First-principles data

## 4H-SiC, vacancy-assisted diffusion of substitutional selenium on silicon sites, singly positive, unpaired electrons: 1
HSE06 results
energy barrier for migration within the (0 0 1) plane: 6.51 eV
highest transition state energy for dopant hopping: 6.36 eV